Simulation summary

an orthorhombic (Pca2_1) Hf$_{0.5}$Zr$_{0.5}$O$_2$(001) ferroelectric capacitor with Cr(110) electrodes at zero bias (8 cation planes thick, ordered alloy, bcc Cr strained to fit the film, abrupt single-domain model, polarization counted from cubic fluorite, planes counted from the interface that the polarization points away from) was studied in r2SCAN+rVV10 (remark: not checked against measurements; the electrode is strained by up to 5.4%), where its mean cation Bader charge in cation plane 1 equals 2.44 e, its mean cation Bader charge in cation plane 2 equals 2.67 e, its mean cation Bader charge in cation plane 3 equals 2.67 e, its mean cation Bader charge in cation plane 4 equals 2.67 e, its mean cation Bader charge in cation plane 5 equals 2.67 e and its mean cation Bader charge in cation plane 6 equals 2.67 e.
the WN(0001)/w-Al$_{0.86}$Sc$_{0.14}$N(0001)/WN(0001) junction in short circuit with W termination of both electrodes (8 cation planes thick, ordered alloy with zigzag chains of the rarer cation, NiAs-type WN strained to fit the film, abrupt single-domain model, planes numbered from the interface P points away from) was studied in r2SCAN+rVV10 (remark: not checked against measurements), where its mean cation Bader charge in cation plane 1 equals 2.30 e, its mean cation Bader charge in cation plane 2 equals 2.32 e, its mean cation Bader charge in cation plane 3 equals 2.32 e, its mean cation Bader charge in cation plane 4 equals 2.32 e, its mean cation Bader charge in cation plane 5 equals 2.32 e and its mean cation Bader charge in cation plane 6 equals 2.32 e.
Within r2SCAN+rVV10, (0001)-oriented wurtzite ZnO between short-circuited vanadium-terminated VN(111) electrodes (8 cation planes thick, rock-salt VN strained to fit the film, single domain, planes counted from the interface that the polarization points away from) (remark: not checked against measurements; an electrode reconstructed; an interface reacted) is found to have a mean cation Bader charge in cation plane 1 of 0.72 e, a mean cation Bader charge in cation plane 2 of 1.24 e, a mean cation Bader charge in cation plane 3 of 1.26 e, a mean cation Bader charge in cation plane 4 of 1.26 e, a mean cation Bader charge in cation plane 5 of 1.26 e and a mean cation Bader charge in cation plane 6 of 1.27 e.
Within r2SCAN+rVV10, an orthorhombic (Pca2_1) HfO$_2$(001) ferroelectric capacitor with Hf-terminated HfN(111) electrodes at zero bias (single-domain film with 8 cation layers, abrupt contacts to rock-salt HfN strained to the film's lattice, zero of polarization at cubic fluorite, first layer at the contact that the polarization points away from) (remark: not checked against measurements; the electrode is strained by up to 5.8%) is found to have a mean cation Bader charge in cation plane 1 of 2.30 e, a mean cation Bader charge in cation plane 2 of 2.65 e, a mean cation Bader charge in cation plane 3 of 2.65 e, a mean cation Bader charge in cation plane 4 of 2.65 e, a mean cation Bader charge in cation plane 5 of 2.66 e and a mean cation Bader charge in cation plane 6 of 2.66 e.
an orthorhombic (Pca2_1) Hf$_{0.5}$Zr$_{0.5}$O$_2$(001) ferroelectric capacitor with N-terminated TiN(111) electrodes at zero bias (8 cation planes thick, ordered alloy, rock-salt TiN strained to fit the film, abrupt single-domain model, polarization counted from cubic fluorite, with 1 O removed for each outermost cation at its top interface, polarized toward the top interface, planes counted from the interface that the polarization points away from) was studied in r2SCAN+rVV10 (remark: not checked against measurements; an electrode reconstructed), where its mean cation Bader charge in cation plane 1 equals 2.61 e, its mean cation Bader charge in cation plane 2 equals 2.67 e, its mean cation Bader charge in cation plane 3 equals 2.67 e, its mean cation Bader charge in cation plane 4 equals 2.67 e, its mean cation Bader charge in cation plane 5 equals 2.67 e and its mean cation Bader charge in cation plane 6 equals 2.67 e.
a short-circuited metal-insulator-metal stack (metal: Pt(111), insulator: wurtzite AlN(0001)) (8 cation planes thick, fcc Pt strained to fit the film, abrupt single-domain model, with 1/3 N removed and 1/3 O added for each outermost cation at its top interface, polarized toward the top interface, planes counted from the interface that the polarization points away from) was studied in r2SCAN+rVV10 (remark: not checked against measurements; an electrode reconstructed), where its mean cation Bader charge in cation plane 1 equals 2.40 e, its mean cation Bader charge in cation plane 2 equals 2.40 e, its mean cation Bader charge in cation plane 3 equals 2.40 e, its mean cation Bader charge in cation plane 4 equals 2.40 e, its mean cation Bader charge in cation plane 5 equals 2.40 e and its mean cation Bader charge in cation plane 6 equals 2.40 e.
a shorted capacitor of polar (Pca21) Hf0.5Zr0.5O2 (111) between Pt(111) electrodes (6 cation planes thick, ordered alloy, fcc Pt strained to fit the film, abrupt single-domain model, polarization counted from cubic fluorite, with 1/2 N added for each outermost cation at its top interface, polarized toward the top interface, planes counted from the interface that the polarization points away from) was studied in r2SCAN+rVV10 (remark: not checked against measurements; an electrode reconstructed), where its mean cation Bader charge in cation plane 1 equals 2.62 e, its mean cation Bader charge in cation plane 2 equals 2.67 e, its mean cation Bader charge in cation plane 3 equals 2.67 e, its mean cation Bader charge in cation plane 4 equals 2.67 e, its mean cation Bader charge in cation plane 5 equals 2.67 e and its mean cation Bader charge in cation plane 6 equals 2.63 e.
Within r2SCAN+rVV10, a short-circuited metal-insulator-metal stack (metal: Cu(111), insulator: wurtzite Ga$_{0.67}$Sc$_{0.33}$N(0001)) (8 cation layers thick, ordered alloy with zigzag minority-cation chains, fcc Cu strained to match the film, abrupt interfaces, single domain, layers numbered from the interface the polarization points away from) (remark: not checked against measurements) is found to have a mean cation Bader charge in cation plane 1 of 1.67 e, a mean cation Bader charge in cation plane 2 of 1.69 e, a mean cation Bader charge in cation plane 3 of 1.70 e, a mean cation Bader charge in cation plane 4 of 1.70 e, a mean cation Bader charge in cation plane 5 of 1.70 e and a mean cation Bader charge in cation plane 6 of 1.69 e.
Within r2SCAN+rVV10, a Pca2_1 Hf$_{0.5}$Zr$_{0.5}$O$_2$(111) ferroelectric capacitor with Ir(111) electrodes under short-circuit boundary conditions (6 cation planes thick, ordered alloy, fcc Ir strained to fit the film, abrupt single-domain model, polarization counted from cubic fluorite, polarized from bottom to top, with one O vacancy just under cation plane 2 from the bottom (by its place in the cubic fluorite), on a site that is fourfold in the bulk, one per 45 Å², neutral cell, planes counted from the interface that the polarization points away from) (remark: not checked against measurements) is found to have a mean cation Bader charge in cation plane 1 of 2.54 e, a mean cation Bader charge in cation plane 2 of 2.66 e, a mean cation Bader charge in cation plane 3 of 2.68 e, a mean cation Bader charge in cation plane 4 of 2.67 e, a mean cation Bader charge in cation plane 5 of 2.67 e and a mean cation Bader charge in cation plane 6 of 2.56 e.
(0001)-oriented wurtzite Zn$_{0.67}$Mg$_{0.33}$O between short-circuited silicon-terminated NiSi$_2$(111) electrodes (8 cation planes thick, ordered alloy with zigzag chains of the rarer cation, fluorite-type NiSi2 strained to fit the film, abrupt single-domain model, planes counted from the interface that the polarization points away from) was studied in r2SCAN+rVV10 (remark: not checked against measurements), where its mean cation Bader charge in cation plane 1 equals 1.40 e, its mean cation Bader charge in cation plane 2 equals 1.40 e, its mean cation Bader charge in cation plane 3 equals 1.41 e, its mean cation Bader charge in cation plane 4 equals 1.41 e, its mean cation Bader charge in cation plane 5 equals 1.41 e and its mean cation Bader charge in cation plane 6 equals 1.40 e.
an orthorhombic (Pca2_1) Hf$_{0.5}$Zr$_{0.5}$O$_2$(001) ferroelectric capacitor with O-terminated RuO$_2$(100) electrodes at zero bias (8 cation planes thick, ordered alloy, rutile RuO2 strained to fit the film, abrupt single-domain model, polarization counted from cubic fluorite, with 1/2 N added for each outermost cation at its top interface, polarized away from the top interface, planes counted from the interface that the polarization points away from) was studied in r2SCAN+rVV10 (remark: not checked against measurements), where its mean cation Bader charge in cation plane 1 equals 2.63 e, its mean cation Bader charge in cation plane 2 equals 2.68 e, its mean cation Bader charge in cation plane 3 equals 2.67 e, its mean cation Bader charge in cation plane 4 equals 2.67 e, its mean cation Bader charge in cation plane 5 equals 2.67 e and its mean cation Bader charge in cation plane 6 equals 2.67 e.
an orthorhombic (Pca2_1) HfO$_2$(001) ferroelectric capacitor with Ir(110) electrodes at zero bias (8 cation planes thick, fcc Ir strained to fit the film, abrupt single-domain model, polarization counted from cubic fluorite, polarized from bottom to top, with one O moved from the film's outermost layer into the electrode at the bottom interface, one per 79 Å², neutral cell, planes counted from the interface that the polarization points away from) was studied in r2SCAN+rVV10 (remark: not checked against measurements), where its mean cation Bader charge in cation plane 1 equals 2.55 e, its mean cation Bader charge in cation plane 2 equals 2.65 e, its mean cation Bader charge in cation plane 3 equals 2.65 e, its mean cation Bader charge in cation plane 4 equals 2.65 e, its mean cation Bader charge in cation plane 5 equals 2.66 e and its mean cation Bader charge in cation plane 6 equals 2.66 e.